First-principles data

| formula | system | method | remark | molecular adsorption energy (negative if bound) [eV] |
|---|---|---|---|---|
| amorphous SiO2 with a methylated surface, used as a model of SiOCH, having 2.8 Si-CH3 and 1.4 OH per square nanometer | bis(ethylcyclopentadienyl)ruthenium adsorbed on a full inhibitor layer of 1,3-diisopropylimidazol-2-ylidene (bound by IiPr + H* → C9H17N2*; 0.7 per nm²), 1.45 nm² cell | rev-vdW-DF2//r²SCAN+rVV10 | not checked against measurements; one patch of a glass that a learned potential made; the slab may have a lower form | -0.79 |